Calculated properties

Within r2SCAN + T-matrix and Boltzmann transport, the point defect Mo_In in indium monophosphide (defect charge +1, spin moment 2 μ_B, concentration 1·10²⁰ cm⁻³, neglecting scattering by free electrons and holes) (remark: this method missed its lab check on dopants that give free carriers; leaves out scattering by the defect's spin or reorientation) is found to have an avg. phonon-defect scattering rate (ΔM only, f = 0.5 THz) of 0.0014 ns⁻¹, an avg. phonon-defect scattering rate (ΔM only, f = 1 THz) of 0.031 ns⁻¹, an avg. phonon-defect scattering rate (ΔM only, f = 1.5 THz) of 0.32 ns⁻¹, an avg. phonon-defect scattering rate (ΔM only, f = 2 THz) of 2.7 ns⁻¹ and an avg. phonon-defect scattering rate (ΔM only, f = 3 THz) of 5.8 ns⁻¹.
Within PBEsol (partly with r2SCAN force constants) + T-matrix and Boltzmann transport, Ag on Si's site in 4H-SiC in P63mc (4H polytype, hexagonal (h) Si site, neutral, 3 unpaired electrons, 1e20 defects/cm³) (remark: the same calculation in r2SCAN missed its lab check; leaves out scattering by the defect's spin or reorientation; from a small supercell, whose images affect the defect strongly) is found to have an avg. phonon-defect scattering rate (ΔM only, f = 2 THz) of 0.85 ns⁻¹, an avg. phonon-defect scattering rate (ΔM only, f = 3 THz) of 6.6 ns⁻¹, an avg. phonon-defect scattering rate (ΔM only, f = 4 THz) of 45 ns⁻¹, an avg. phonon-defect scattering rate (ΔM only, f = 6 THz) of 290 ns⁻¹, an avg. phonon-defect scattering rate (ΔM only, f = 8 THz) of 73 ns⁻¹ and an avg. phonon-defect scattering rate (ΔM only, f = 12 THz) of 61 ns⁻¹.
Within HSE06 (partly with r2SCAN force constants) + T-matrix and Boltzmann transport, the point defect In_Si in elemental silicon (charge state -1, free-carrier scattering neglected, defect concentration 1 × 10²⁰ cm⁻³) (remark: the same calculation in r2SCAN missed its lab check on dopants that give free carriers) is found to have an avg. phonon-defect scattering rate (ΔM only, f = 1 THz) of 0.29 ns⁻¹, an avg. phonon-defect scattering rate (ΔM only, f = 1.5 THz) of 2.0 ns⁻¹, an avg. phonon-defect scattering rate (ΔM only, f = 2 THz) of 11 ns⁻¹, an avg. phonon-defect scattering rate (ΔM only, f = 3 THz) of 290 ns⁻¹, an avg. phonon-defect scattering rate (ΔM only, f = 4 THz) of 90 ns⁻¹ and an avg. phonon-defect scattering rate (ΔM only, f = 6 THz) of 59 ns⁻¹.
Within r2SCAN + T-matrix and Boltzmann transport, the point defect As_Ge in rutile germanium(IV) oxide (charge state +1, free-carrier scattering neglected, defect concentration 1 × 10²⁰ cm⁻³) (remark: this method missed its lab check on dopants that give free carriers; the change in the bonds probably reaches beyond the atoms calculated) is found to have an avg. phonon-defect scattering rate (ΔM only, f = 1.5 THz) of 0.00016 ns⁻¹, an avg. phonon-defect scattering rate (ΔM only, f = 2 THz) of 0.00053 ns⁻¹, an avg. phonon-defect scattering rate (ΔM only, f = 3 THz) of 0.0033 ns⁻¹, an avg. phonon-defect scattering rate (ΔM only, f = 4 THz) of 0.018 ns⁻¹, an avg. phonon-defect scattering rate (ΔM only, f = 6 THz) of 0.17 ns⁻¹ and an avg. phonon-defect scattering rate (ΔM only, f = 8 THz) of 0.12 ns⁻¹.